Computed values

Task: estimate the DFT (r2SCAN) result for a neutral Sc vacancy in MgSc2Pd3 (P4/mmm) (24-atom cell, from the pure elements) (remark: doubtful).
Answer: defect formation energy 2.76 eV

Task: estimate the r2SCAN+D3(BJ)-ATM result for a neutral O vacancy (site 3 of 4) in MgZnO2 (Cmmm) (24-atom cell, from the pure elements).
Answer: defect formation energy 5.38 eV

Task: estimate the DFT (r2SCAN) result for a neutral Se-on-Te antisite (site 2 of 5) in Be2Zn4SeTe5 (Cm) (36-atom cell, from the pure elements).
Answer: defect formation energy -0.65 eV

Task: estimate the DFT-PBEsol result for Se_{i}^{×} in TiSn3S7Se (R3m) (24-atom cell, from the pure elements).
Answer: defect formation energy 0.67 eV